wurtzite AlN (space group P6<sub>3</sub>mc), Pd-for-Al substitution, charge 0, spin 3/2, about C3v symmetry, nucleus: Al with 4 N at 1.86 to 1.90 Å, 3.14 Å from the atom with the most spin, mean of 6 alike | r2SCAN on HSE06 geometries | e²qQ/h of ²⁷Al: -2.16 MHz | N↑ − N↓ in the atom's Voronoi cell: 0.009 electrons
sapphire (Al<sub>2</sub>O<sub>3</sub>), C–Mg complex (C<sub>O</sub>–Mg<sub>Al</sub>), charge -1, spin 1, about C1 symmetry, nucleus: Al with 5 O at 1.87 to 2.01 Å and 1 C at 1.90 Å, 1.9 Å from the atom with the most spin | DD-PBE0 on HSE06 geometries | e²qQ/h of ²⁷Al: -14.0 MHz | N↑ − N↓ in the atom's Voronoi cell: 0.012 electrons